optB86b-vdW predicts that a parallel bilayer of CdI2-type PbCl2 midway between AbC AbC and AbC BcA stacking (stacking written from the bottom layer up, anion sites capitalized) (remark: not checked against measurements) has an energy relative to AbC AbC stacking of 19.65 meV per unit cell and an interlayer spacing between the facing atomic planes of 2.905 Å. DFT-r2SCAN gives interstitial hydrogen in amorphous indium tungsten zinc oxide (In:W:Zn = 3:1:2) (q = +1, O–H group with O–In = 2.16, 2.16 Å and H···O = 2.0 Å to the next O) (remark: a learned potential made the glass; this method's wavenumbers just missed their lab check) a harmonic O-H stretch wavenumber of 3597 cm-1, a O-H bond length of 0.974 Å and a Bader charge of H of 0.61 e. RPBE//r2SCAN+rVV10 gives the etch step (*Br)(*OH)GaBr2 → the surface without it + GaBr3(g) (GaBr3 leaving; once the site has reacted with 3 HBr) on bare amorphous InGaZnO4 (at the Ga that starts bonded to O at 1.93, Br at 2.28, Br at 2.28 and Br at 2.39 Å, whose 1.93 Å bond breaks, 1.16 nm² cell) (remark: not checked against measurements; one patch of a glass that a learned potential made) a reaction energy (to the separated products) of 0.69 eV and a desorption energy of the gaseous product of 0.73 eV. rev-vdW-DF2 predicts that H elimination from adsorbed SiH2I2 to adsorbed SiHI2 on Si-terminated RhSi(011) (MnP-type, lattice axes b < a < c) carrying 8.2 I/nm² (periodic surface cell of 1.58 square nanometres) (remark: not checked against measurements; the layer rearranges into a higher form than its reference, and a lower one may exist) has a reaction energy (each species adsorbed separately) of 1.01 eV. DFT-HSE06 gives F_O–H_i in θ-Al2O3 (charge +1, spin 1/2, on the O site with 3 Al at a mean 1.83 Å, about C1 symmetry, nucleus: O with 4 Al at 1.77 to 2.00 Å, 2.25 Å from the atom with the most spin) (remark: this charge is never the stable one) a net p spin on the atom (in its PAW sphere) of 0.026 electrons. rev-vdW-DF2 gives the band of the twist of SiH2 bonded to two Si (mixed with the rock of SiH3 bonded to Si; one mode per cell) at the reacting site after the step Si2H6(g) → Si2H5* + H* (at two neighbouring top atoms (bare Si and bare Si)) on otherwise H-covered Si(111) (1.2 nm² cell) (remark: not checked against measurements; the product may have lower forms) an infrared intensity (per cell, field normal to the surface) of 0.8 km/mol. B2GP-PLYP-D3(BJ)//ωB97X-D3(BJ) gives the gas-phase ion-pair formation e⁻ + GeH3(NMe2) → GeH3⁻ + NMe2⁺ (rearranged) + e⁻ (remark: not checked against measurements) a thermochemical threshold energy at 0 K of 7.27 eV. binary-encounter-Bethe (BEB) theory on G0W0 levels//ωB97X-D3(BJ) predicts that gaseous Si(NH2)(NMe2)3 (name: aminotris(dimethylamino)silane) (remark: not checked against measurements) has a total electron-impact ionization cross section at 10 eV of 0.845 Å², a total electron-impact ionization cross section at 12 eV of 2.08 Å², a total electron-impact ionization cross section at 15 eV of 5.03 Å², a total electron-impact ionization cross section at 20 eV of 12.1 Å², a total electron-impact ionization cross section at 30 eV of 22.3 Å² and a total electron-impact ionization cross section at 50 eV of 30.7 Å². r2SCAN with half a core hole predicts that an O atom (neighbours In at 2.09 Å (which has 5 O), In at 2.19 Å (5 O), In at 2.25 Å (6 O)) in a-In-Zn-O (cation ratio In:Zn = 5:1) (defect-free, melt-quenched sample 5, broadened by 1 eV, energy scale aligned to the experimental peak of ZnO) (remark: such values missed their lab check; a learned potential made the glass) has an onset of the O K-edge absorption (where the cross-section reaches 0.25 Mb) of 530.77 eV, a centroid of the O K-edge absorption (over 528 to 548 eV) of 537.79 eV, a peak energy of the O K-edge absorption (1st of 3 peaks) of 533.1 eV, a peak energy of the O K-edge absorption (2nd of 3 peaks) of 538.7 eV and a peak energy of the O K-edge absorption (3rd of 3 peaks) of 543.1 eV. optB88-vdW//rev-vdW-DF2 predicts that *Co(CO)3(NO) decomposition to *Co(CO)3 + *NO over the Si-terminated (111) facet of CoSi2 already covered by 8.1 Cl adatoms per nm² (periodic surface cell of 1.12 square nanometres) (remark: the same calculation in rev-vdW-DF2 missed its lab check on clean surfaces' barriers; the surface itself rearranges; only an estimate, as no saddle converged) has an activation barrier from the adsorbed reactant of 2.41 eV and an energy of the transition state relative to the gas-phase reactant of 1.98 eV. RPBE on r2SCAN geometries predicts that beryllium diffusing by the vacancy mechanism in orthorhombic CMo2 in Pbcn, #60 (Mo-site substitution plus Mo vacancy, a < c < b cell convention) (remark: not checked against measurements; activation energies built on it missed their lab check) has a migration barrier (along [001]) of 2.39 eV, a upper bound on the migration barrier (within the (010) plane) of 2.69 eV, a upper bound on the migration barrier (in all three dimensions) of 2.85 eV and a top of the highest hop in which the guest moves (above the lowest guest-vacancy pair) of 1.11 eV. PBE0-D3(BJ)/SMD//B3LYP-D4 gives aqueous-phase silicon–nitrogen bond hydrolysis assisted by H3PO4 in silicon nitride modeled as the SiF3-NHSiF3 cluster (3 additional explicit H₂O, etchant at 1 mol L⁻¹, associative reaction path) (remark: this method missed its lab check; no saddle was found, so a constrained structure stands in for it) a Gibbs energy of the first transition state relative to the separated reactants (Si-O forms, 25 °C) of 24.5 kJ/mol. HSE06 on r2SCAN geometries gives an O atom (bonded to 1 In, 1 Ga and 2 Zn at 1.83 to 2.35 Å) in amorphous In-Ga-Zn oxide (In:Ga:Zn = 5:1:6) (defect-free, quenched sample 5) (remark: such values missed their lab check; a learned potential made the glass) a quadrupole coupling C_Q of ¹⁷O of -3.25 MHz. PBEsol ΔSCF on r2SCAN geometries gives an Al atom (bonded to 4 O at 1.83 to 1.92 Å and 1 W at 3.22 Å; 2.0 Å from the defect's centre; 2.8 Å into the amorphous Al2O3 from the electrode's outer plane) at an O vacancy (1.4 Å outside the electrode's outer plane) in a stack of amorphous Al2O3 between W(110) electrodes with 6.2 more O per nm² (remark: atoms' shifts narrowly missed their lab check; one small model of the interface; the stack has a lower, rebuilt form; the oxide's binding energies are probably too high) a core-level Al 2p binding energy (from the Fermi level, calibrated to one measured line) of 74.61 eV. DD-PBE0 on HSE06 geometries predicts that As_N–H_i in GaN (charge 0, spin 1/2, about Cs symmetry, nucleus: N with 1 H at 1.06 Å and 3 Ga at 1.90 Å, 2.87 Å from the atom with the most spin) (remark: this charge is never the stable one) has an isotropic ¹⁴N hyperfine coupling a of 59.4 MHz, an axial ¹⁴N hyperfine coupling b (A∥ = a + 2b) of 8.82 MHz, a quadrupole coupling eQVzz/h of ¹⁴N of 0.73 MHz and a net spin on the atom (in its Voronoi cell) of 0.150 electrons. transition-state theory on r2SCAN+rVV10 with PBEsol's prefactor gives a single Ti adatom at a close-packed step of Rh(100) (remark: this method missed its lab check on barriers; the program warned about an electronic state; the slab's magnetism may be an artefact; the prefactor is assumed, and may be tenfold off) a rate per path of descending the step by exchange (25 °C) of 0.69 s⁻¹, a rate per path of descending the step by exchange (100 °C) of 230 s⁻¹, a rate per path of descending the step by exchange (250 °C) of 180000 s⁻¹ and a rate per path of descending the step by exchange (400 °C) of 7e+06 s⁻¹. r2SCAN ΔSCF on r2SCAN+rVV10 geometries gives a C atom (bonded to 3 H and Al) of intact adsorbed AlMeCl2 on Ir(111)-(2×2) with 0.25 ML of O in fcc sites (0.98 nm⁻² coverage) (remark: its lab check passed, but had no case like this; at best metastable, as a reacted form is lower) a core-level C 1s binding energy (from the Fermi level, calibrated to one measured line) of 282.72 eV. r2SCAN+rVV10 predicts that the reaction Br(g) → Br(surface) on initially bare Cu(111), after adsorbing 18.2 Br per nm² (0.66 nm² cell) (remark: this method missed its lab check; a lower structure may exist; a rebuilt layer, which a real surface needn't reach) has a mean reaction energy (from zero up to this coverage) of -2.37 eV. rev-vdW-DF2 gives PtCp adsorbed on Pt(111) a shortest bond from adsorbate Pt to surface Pt of 2.58 Å, a longest Pt-C bond length within the adsorbate of 2.26 Å and a longest C-C bond length within the adsorbate of 1.44 Å. HSE06-D3//r2SCAN+rVV10 predicts that EtOH adsorbed on bare Ge(111), with adatoms and rest atoms (2×2) (intact molecule, surface coverage 0.60 nm^-2) (remark: the same calculation in r2SCAN+rVV10 missed its lab check) has an adsorption energy (negative if bound) of -0.48 eV. ωB97M-V//r2SCAN+rVV10 predicts that the reaction Hf* + 4 F* + 4 HCOOH(g) → Hf(HCOO)4(g) + 4 HF(g) at the added Hf atom (originally bonded to 6 F) on HfF4(100) plus one HfF4 unit (in-plane supercell area: 1.52 nm2) (remark: r2SCAN+rVV10 missed its lab check on which materials etch) has an overall reaction energy per atom removed of 2.65 eV. DFT-r2SCAN gives a Ga atom (bonded to 5 O; 3.66 Å from the defect) at an O vacancy (charge 0; the missing O was bonded to 3 Ga; nearest metals Ga at 1.4 Å, Ga at 1.7 Å, Ga at 2.3 Å, Ga at 3.0 Å and Ga at 3.6 Å) in am-Ga2O3 (remark: such values missed their lab check; a learned potential made the glass) a quadrupole coupling C_Q of ⁷¹Ga of 19.8 MHz and a field-gradient asymmetry η of 0.55. r2SCAN with HSE06 band edges gives Cu_In in cubic ordered In0.25Al0.75P in P-43m, #215 (alloy with an ordered atomic arrangement) (remark: such peaks were too low in GaN; this method missed its lab check on levels) an emission peak if radiative (hole capture at charge -2) of 1.16 eV. DFT-r2SCAN predicts that layered hexagonal AlN alloyed with Zn and Ge (12.5% and 12.5% of the cation sublattice, respectively), flat layers imposed (relaxed lattice parameters and positions (zero stress), one Al36Zn6Ge6N48 SQS, no configurational averaging) (remark: not checked against measurements) has an energy relative to the wurtzite phase of 307.9 meV per formula unit. DFT-HSE06 predicts that a Si atom (bonded to 1 O at 1.64 Å and 3 Si at 2.33 to 2.42 Å; bonded to the added O; 0.7 Å into the Si from the interface) at a Si dangling bond (backed by three Si) with added OH (charge 0; 0.5 Å into the amorphous HfO2 from the interface) in a stack of HfO2/Si(001) stack (remark: one small model of the interface) has an intrinsic-atomic-orbital (IAO) charge of Si (ground state) of 0.54 e. r2SCAN+rVV10 with HSE06 band edges + a hydrogenic model with r2SCAN's band mass gives K_i in CdI2-type HfS2 (dopant-favourable growth limit, μ_K − μ_K(elemental) = -1.95 eV) (remark: a lower state may be missing; not converged with the cell's size; not checked against measurements) a formation energy with Fermi level at valence band top (charge 0) of 1.77 eV. PBEsol on r2SCAN geometries predicts that germanium diffusing by the vacancy mechanism in orthorhombic MoN in Pnma, #62 (substituting for Mo, with an Mo vacancy partner, cell setting b < c < a, rich conditions bounded by the elemental phases or by spontaneous vacancy formation, other compounds neglected) (remark: the same calculation in r2SCAN missed its lab check; the perfect host can distort, which makes this less sure; a structure wasn't relaxed in its final electronic state; diffusion in real samples may be far faster) has an activation energy of diffusion with equilibrium vacancies (Mo-rich) of 3.33 eV and an activation energy of diffusion with equilibrium vacancies (N-rich) of 2.26 eV. HISS gives Mg on Si's site next to Ti on Si's site in 4H-SiC in P63mc (on the quasi-cubic site of Si and the quasi-cubic site of Si, net spin 2 μB at charge 0 and 1 μB at charge -1) (remark: the spin is unsure; such values missed their lab check) a vertical emission energy if radiative (electron capture at charge 0) of 2.36 eV, a vertical photoionization energy (electron release from charge -1) of 3.23 eV, a vertical emission energy if radiative (hole capture at charge -1) of 0.45 eV and a vertical photoionization energy (hole release from charge 0) of 1.32 eV. DFT (LDA) predicts that HfO2, tetragonal, S.G. P42/nmc, cation sites 6.25% Si and 6.25% Ti (relaxed lattice parameters and positions (zero stress), one Hf28Si2Ti2O64 SQS, no configurational averaging) (remark: the same calculation in r2SCAN+rVV10 missed its lab check; the tetragonal cell is distorted, and is tetragonal only on average; the cell is held, and may deform if free) has a mean static permittivity (at fixed strain) of 52.1, a lowest principal static permittivity (at fixed strain) of 20.0, a middle principal static permittivity (at fixed strain) of 56.8 and a highest principal static permittivity (at fixed strain) of 79.4. HISS predicts that La on Zr's site next to a vacancy of O in HfZrO4 in Pc (on the O site with 1 Hf + 2 Zr neighbours at a mean 2.11 Å, net spin 1 μB at charge 0 and 0 μB at charge -1) (remark: this method missed its lab check) has a transition level above valence band (0/-1) of 5.23 eV and a transition level below conduction band (0/-1) of 1.26 eV. DFT-r2SCAN gives a Ga atom (bonded to 5 O; 2.51 Å from the defect) at interstitial H (charge +1; as a hydroxyl; nearest metals Ga at 2.5 Å, Ga at 2.5 Å, Ga at 3.3 Å, Zn at 3.4 Å and Ga at 3.5 Å) in amorphous In-Ga-Zn-O (In:Ga:Zn = 1:3:2) (remark: such values missed their lab check; a learned potential made the glass; the sign means little, as η is near 1) a quadrupole coupling C_Q of ⁷¹Ga of 7.5 MHz and a field-gradient asymmetry η of 0.91. DFT-HSE06 predicts that N on O's site near the interface of amorphous Al2O3 on amorphous InGaZn4O7 (0.3 Å into the amorphous Al2O3 from interface 1, at a site bonded to 1 Al + 1 Ga + 2 Zn) (remark: one site in one model) has a net spin moment (charge state +5) of 0.00 μB, a length of the N atom's shortest bond, to O (charge state +5) of 1.224 Å and an intrinsic atomic orbital (IAO) charge of the N atom (charge state +5) of 0.37 e.